Computed values

Mn4InAlB4 (#65) | GGA-PBEsol | electronic density of states near the Fermi level (within about 0.2 eV): 0.692 states/eV per atom | spin polarization P close to the Fermi level: 13.42 % | largest local magnetic moment (spin contribution): 0.276 μ_B
TaC (#194) | DFT-LDA | electronic density of states near the Fermi level (within about 0.2 eV): 0.412 states/eV per atom | average electron speed at the Fermi level: 6.476 10⁵ m/s
GaAlCO (#156), +3.6% axial strain in the [0001] direction | revPBE | electronic density of states near the Fermi level (within about 0.2 eV): 0.095 states/eV per atom | energy relative to the unstrained structure: 2.885 meV atom⁻¹ | σ (uniaxial, tension positive): 1.912 GPa
B2 ScCd (Pm-3m) | r2SCAN+rVV10 | electronic density of states near the Fermi level (within about 0.2 eV): 0.845 states/eV per atom | average electron speed at the Fermi level: 4.022 10⁵ m/s
SiGe (#194) | optB88-vdW | electronic density of states near the Fermi level (within about 0.2 eV): 0.367 states/eV per atom | average electron speed at the Fermi level: 11.15 10⁵ m/s
Co2NiSi6 (#164), -1.2% axial strain in the [0001] direction | GGA-PBE | electronic density of states near the Fermi level (within about 0.2 eV): 0.235 states/eV per atom | energy relative to the unstrained structure: 1.697 meV atom⁻¹ | σ (uniaxial, tension positive): -3.071 GPa
NaCrN2 (#122), biaxial ε∥ = +0.8%, (001) plane | AM05 | electronic density of states near the Fermi level (within about 0.2 eV): 0.474 states/eV per atom | spin polarization P close to the Fermi level: 21.11 % | largest local magnetic moment (spin contribution): 0.876 μ_B
Si3C (#160), uniaxial strain ∥ [0001]: -3%, transverse dimensions constant | GGA-PBEsol | electronic density of states near the Fermi level (within about 0.2 eV): 0.210 states/eV per atom | average electron speed at the Fermi level: 7.995 10⁵ m/s